Calculated properties

Within r²SCAN, Ag3SnTe3 in R-3 is found to have a modulus of elasticity in shear of 16 GPa and a Young's modulus of 41 GPa.
Within r2SCAN+rVV10, Th5As4Te in R-3m is found to have a modulus of elasticity in shear of 44 GPa and a Young's modulus of 115 GPa.
Ca2TaMoO6 in P21/c was studied in r²SCAN, where its modulus of elasticity in shear equals 88 GPa and its Young's modulus equals 227 GPa.
Within r2SCAN+rVV10, Ag2 Cl5 Hg1 in #15 is found to have a modulus of elasticity in shear of 6 GPa and a Young's modulus of 16 GPa.
Ti2Ni in Fd-3m was studied in r²SCAN, where its modulus of elasticity in shear equals 51 GPa and its Young's modulus equals 137 GPa.
Ba3Sr5MnTi7O24 in Cm was studied in r2SCAN+U, where its modulus of elasticity in shear equals 92 GPa and its Young's modulus equals 227 GPa.
α-thorium silicate was studied in r2SCAN+rVV10, where its modulus of elasticity in shear equals 61 GPa and its Young's modulus equals 164 GPa.
Within r²SCAN, K1 P2 S6 Sb1 in #4 is found to have a modulus of elasticity in shear of 9 GPa and a Young's modulus of 22 GPa.